Calculated properties

Bi<sub>3</sub>O<sub>4</sub>Cl (space group P4/mmm), with the lattice vectors of Bi<sub>3</sub>O<sub>4</sub>Br by CAM-B3LYP → calculated band gap 4.89 eV [measured: unstrained Bi3O4Cl (phase not stated): band gap 2.8 eV]
Cd<sub>5</sub>ZnS<sub>4</sub>Se<sub>2</sub> (space group Pmm2) by SevenNet-0 (machine-learned potential) → compression modulus 51 GPa
SrPb<sub>2</sub>SnTe<sub>4</sub> (space group P2/m), with the lattice vectors of CaPb<sub>2</sub>SnTe<sub>4</sub> by SevenNet-l3i5 (machine-learned potential) (remark: without LO-TO splitting) → highest-frequency Γ mode without LO–TO splitting 119 cm^-1
InGa<sub>2</sub>AlSb<sub>4</sub> (space group I-4) by GGA-PBEsol (remark: doubtful: the gap is so narrow that the bands may be inverted) → conduction-band effective mass 0.02 m0
Mg<sub>2</sub>SnSiN<sub>4</sub> (space group I-42m) by mTASK → harmonic mean of the directional hole effective masses 1.369 m0
YMn2Al2C (space group P4/mmm) by PBEsol+DMFT → largest persistent d-electron local moment in the paramagnet 0.822 μ_B, instantaneous d-shell moment (maximum over sites) 2.043 μ_B, quasi-particle mass in units of the bare band mass 2.034
Y<sub>2</sub>Ag<sub>3</sub>Pt<sub>3</sub>P<sub>2</sub> (space group Fmm2) by AM05 → E<sub>form</sub> -0.64 eV/atom
SnGeHfO<sub>6</sub> (space group P312) by HSE06 (remark: without LO-TO splitting) → highest-frequency Γ mode without LO–TO splitting 737 cm^-1